Simulation summary

Within r2SCAN+U, MnTiO3 in Pnma is found to have a nearest neighbours (Ti–O) of 1.96 Å and a nearest neighbours (Mn–O) of 2.12 Å.
IrSbS<sub>4</sub> in C2/m was studied in r2SCAN+rVV10, where its nearest neighbours (Ir–S) equals 2.37 Å and its nearest neighbours (Sb–S) equals 2.51 Å.
Sr3TbRhO6 in R-3c was studied in r²SCAN, where its nearest neighbours (Rh–O) equals 2.09 Å, its nearest neighbours (Tb–O) equals 2.28 Å and its nearest neighbours (Sr–O) equals 2.53 Å.
Within r²SCAN, K2Pb2Ge2O7 in P-3 is found to have a nearest neighbours (Ge–O) of 1.75 Å, a nearest neighbours (Pb–O) of 2.20 Å and a nearest neighbours (K–O) of 2.82 Å.
mullite-type Mn<sub>2</sub>LaO<sub>5</sub> was studied in r2SCAN+U, where its nearest neighbours (Mn–O) equals 1.88 Å and its nearest neighbours (La–O) equals 2.41 Å.
Ca4SiN4 in P21/c was studied in r²SCAN, where its nearest neighbours (Si–N) equals 1.77 Å and its nearest neighbours (Ca–N) equals 2.35 Å.
anorthite (CAS2) in P-1 was studied in r²SCAN, where its nearest neighbours (Si–O) equals 1.59 Å, its nearest neighbours (Al–O) equals 1.71 Å and its nearest neighbours (Ca–O) equals 2.28 Å.
ZnS<sub>2</sub>O<sub>6</sub>F<sub>2</sub> in P-3 was studied in r2SCAN+rVV10, where its nearest neighbours (S–O) equals 1.45 Å, its nearest neighbours (S–F) equals 1.56 Å and its nearest neighbours (Zn–O) equals 2.07 Å.
Within r2SCAN+rVV10, MgMnGa4Se8 in P-4 is found to have a nearest neighbours (Ga–Se) of 2.41 Å, a nearest neighbours (Mn–Se) of 2.54 Å and a nearest neighbours (Mg–Se) of 2.57 Å.
Within r²SCAN, TiGeO<sub>4</sub> in P2<sub>1</sub>/c is found to have a nearest neighbours (Ge–O) of 1.87 Å and a nearest neighbours (Ti–O) of 1.94 Å.
PdS<sub>2</sub>O<sub>8</sub> in C2/m was studied in r2SCAN+rVV10, where its nearest neighbours (S–O) equals 1.42 Å and its nearest neighbours (Pd–O) equals 2.00 Å.
olivine-type lithium zinc bromide was studied in r²SCAN, where its nearest neighbours (Zn–Br) equals 2.38 Å and its nearest neighbours (Li–Br) equals 2.70 Å.
Within r²SCAN, AgBiO<sub>3</sub> (silver bismuthate) in R-3 is found to have a nearest neighbours (Bi–O) of 2.12 Å and a nearest neighbours (Ag–O) of 2.33 Å.
Within r²SCAN, BaZnPF in P4/nmm is found to have a nearest neighbours (Zn–P) of 2.50 Å and a nearest neighbours (Ba–F) of 2.62 Å.
Within r²SCAN, SrCaLaBiO6 in P-4n2 is found to have a nearest neighbours (Bi–O) of 2.07 Å, a nearest neighbours (Ca–O) of 2.20 Å, a nearest neighbours (La–O) of 2.49 Å and a nearest neighbours (Sr–O) of 2.66 Å.
YNiSi in Pnma was studied in r²SCAN, where its nearest neighbours (Ni–Si) equals 2.40 Å and its nearest neighbours (Y–Ni) equals 2.86 Å.